Crystal & System & Functional & Remark & Binding energy (positive if bound) relative to interstitial H 4.9 Å into the amorphous InGa₃Zn₂O₈, Fermi level at mid-gap of amorphous InGa₃Zn₂O₈ [eV] & Eb (positive if bound) vs. interstitial H 4.9 Å into amorphous InGa₃Zn₂O₈, EF at the conduction band minimum of amorphous InGa₃Zn₂O₈ [eV] \\
\hline
substitutional nitrogen (N_O) with additional hydrogen near the a-HfO₂/a-InGa₃Zn₂O₈ heterointerface & 6.4 Å into the amorphous InGa3Zn2O8 from interface 1 & HSE06 & one site in one model; the passivant doesn't stay bonded at the defect; not checked against measurements & 0.21 & 0.73 \\